First-principles data

## CoCu (P4/nmm)
PET-OMat-S (machine-learned potential) results
shear modulus (Hill average): 68.38 GPa
Young's modulus (Hill average): 179.9 GPa
elastic constant C11: 276.6 GPa
elastic constant C12: 75.69 GPa
elastic constant C13: 137.7 GPa
elastic constant C33: 204.9 GPa

## Mg₂ZnN₂ (I4/mmm, #139)
GGA-PBEsol results
shear modulus (Hill average): 59.79 GPa
Young's modulus (Hill average): 153.5 GPa
elastic constant C11: 247.8 GPa
elastic constant C12: 20.27 GPa
elastic constant C13: 47.02 GPa

## Mg₆As₂BiSb (Aem2, #39)
SevenNet-l3i5 (machine-learned potential) results
shear modulus (Hill average): 17.37 GPa
Young's modulus (Hill average): 45.28 GPa
highest zone-centre vibration of the computed cell: 271.8 cm⁻¹
energy relative to the Fmm2 order: -6.358 meV/atom

## Ba₄SbNbS₈ (C2/m, #12)
SevenNet-l3i5 (machine-learned potential) results
shear modulus (Hill average): 17.53 GPa
Young's modulus (Hill average): 46.06 GPa

## Sc₂PBr (P4/mmm, #123)
PET-MAD-S 1.6 (machine-learned potential) results
shear modulus (Hill average): 19.06 GPa
Young's modulus (Hill average): 53.05 GPa
highest zone-centre vibration of the computed cell: 205.1 cm⁻¹

## EuGa₃Al (I4mm, #107)
SevenNet-0 (machine-learned potential) results
shear modulus (Hill average): 10.27 GPa
Young's modulus (Hill average): 28.87 GPa
elastic constant C11: 58.98 GPa
elastic constant C12: 41.38 GPa
elastic constant C13: 46.62 GPa
elastic constant C33: 80.35 GPa

## Hf3Ag3Sn2 (P4mm)
PET-OMat-S (machine-learned potential) results
shear modulus (Hill average): 36.51 GPa
Young's modulus (Hill average): 97.10 GPa
elastic constant C11: 137.8 GPa
elastic constant C12: 67.97 GPa
elastic constant C13: 80.55 GPa
elastic constant C33: 121.8 GPa

## YSn₂Pb (P4/mmm, #123)
PET-OMat-S (machine-learned potential) results
shear modulus (Hill average): 16.62 GPa
Young's modulus (Hill average): 45.09 GPa
elastic constant C11: 67.32 GPa
elastic constant C12: 45.89 GPa
elastic constant C13: 41.73 GPa
elastic constant C33: 78.25 GPa

## SnSiO₄ (Cmmm, #65)
rigid-ion Morse (force field) results
shear modulus (Hill average): 118.3 GPa
Young's modulus (Hill average): 308.1 GPa

## TiNbNi₂Si₄ (P2/m, #10)
MACE-MPA-0 (machine-learned potential) results
shear modulus (Hill average): 70.56 GPa
Young's modulus (Hill average): 185.5 GPa

## K₄CuAs₂ (R3̄m, #166)
PET-OMat-S (machine-learned potential) results
shear modulus (Hill average): 7.62 GPa
Young's modulus (Hill average): 19.63 GPa
elastic constant C11: 26.58 GPa
elastic constant C12: 10.22 GPa
elastic constant C13: 7.47 GPa
elastic constant C33: 36.13 GPa

## In2AlPAs2 (I-4m2), on the lattice of In2GaPAs2
GGA-PBE results
shear modulus (Hill average): 31.60 GPa
Young's modulus (Hill average): 79.81 GPa
elastic constant C11: 104.8 GPa
elastic constant C12: 21.96 GPa
elastic constant C13: 41.69 GPa

## Hf₂Zr₂SnSe₁₀ (R3̄m, #166)
MACE-MPA-0 (machine-learned potential) results
remark: doubtful: it relaxed to a cell whose proportions differ from the given one's by over 8%
shear modulus (Hill average): 24.45 GPa
Young's modulus (Hill average): 62.63 GPa
elastic constant C11: 170.1 GPa
elastic constant C12: 52.22 GPa
elastic constant C13: 40.18 GPa
elastic constant C33: 27.66 GPa

## NbTa₃ (P4/mmm, #123)
SevenNet-0 (machine-learned potential) results
shear modulus (Hill average): 10.56 GPa
Young's modulus (Hill average): 31.11 GPa
elastic constant C11: 203.8 GPa
elastic constant C12: 193.3 GPa
elastic constant C13: 176.8 GPa
elastic constant C33: 223.7 GPa

## CdCu3S4 (P3m1)
PET-MAD-S 1.6 (machine-learned potential) results
shear modulus (Hill average): 17.70 GPa
Young's modulus (Hill average): 49.40 GPa
elastic constant C11: 101.7 GPa
elastic constant C12: 65.57 GPa
elastic constant C13: 61.74 GPa
elastic constant C33: 130.6 GPa

## Mg4ZnS5 (C2/m)
MACE-MPA-0 (machine-learned potential) results
shear modulus (Hill average): 45.52 GPa
Young's modulus (Hill average): 112.9 GPa
Poisson's ratio (Hill average): 0.241
longitudinal speed of sound in a polycrystal: 6.595 km/s
transverse speed of sound in a polycrystal: 3.855 km/s
elastic Debye temperature: 490.2 K

## Pb₃S₂Se (I4/mmm, #139)
SevenNet-l3i5 (machine-learned potential) results
shear modulus (Hill average): 18.62 GPa
Young's modulus (Hill average): 49.66 GPa
elastic constant C11: 79.79 GPa
elastic constant C12: 50.36 GPa
elastic constant C13: 19.48 GPa
elastic constant C33: 109.5 GPa

## NbAs (I4₁md, #109), cell parameters taken from NbP
GGA-PBE results
shear modulus (Hill average): 106.5 GPa
Young's modulus (Hill average): 279.8 GPa
elastic constant C11: 384.9 GPa
elastic constant C12: 229.5 GPa
elastic constant C13: 190.4 GPa
elastic constant C33: 298.7 GPa

## WTiO₄ (P2₁/c, #14)
MACE-MPA-0 (machine-learned potential) results
shear modulus (Hill average): 71.68 GPa
Young's modulus (Hill average): 188.7 GPa
Poisson's ratio (Hill average): 0.316
longitudinal speed of sound in a polycrystal: 6.132 km/s
transverse speed of sound in a polycrystal: 3.180 km/s
elastic Debye temperature: 468.9 K

## Hf₂Zr₄CS₅ (P3m1, #156)
SevenNet-0 (machine-learned potential) results
remark: doubtful: it relaxed to a cell whose proportions differ from the given one's by over 8%
shear modulus (Hill average): 47.14 GPa
Young's modulus (Hill average): 126.7 GPa
elastic constant C11: 215.3 GPa
elastic constant C12: 100.9 GPa
elastic constant C13: 97.49 GPa
elastic constant C33: 193.8 GPa

## Ta₅MoN₆ (P6̄m2, #187)
PET-OMat-S (machine-learned potential) results
shear modulus (Hill average): 204.8 GPa
Young's modulus (Hill average): 512.5 GPa
elastic constant C11: 622.9 GPa
elastic constant C12: 195.8 GPa
elastic constant C13: 180.7 GPa
elastic constant C33: 734.3 GPa

## NaLaSn2O6 (Fm-3m), at 12 GPa
PET-MAD-S 1.6 (machine-learned potential) results
shear modulus (Hill average): 110.1 GPa
Young's modulus (Hill average): 284.0 GPa
elastic constant C11: 429.4 GPa
elastic constant C12: 123.3 GPa
elastic constant C44: 88.06 GPa

## RuCo2NiSi8 (Cmmm)
PET-OMat-S (machine-learned potential) results
shear modulus (Hill average): 43.81 GPa
Young's modulus (Hill average): 120.4 GPa
Poisson's ratio (Hill average): 0.374
longitudinal speed of sound in a polycrystal: 6.539 km/s
transverse speed of sound in a polycrystal: 2.929 km/s
elastic Debye temperature: 412.0 K

## rock-salt GeS (Fm-3m)
GGA-PBEsol results
shear modulus (Hill average): 53.68 GPa
Young's modulus (Hill average): 129.2 GPa
elastic constant C11: 199.4 GPa
elastic constant C12: 8.94 GPa
elastic constant C44: 35.84 GPa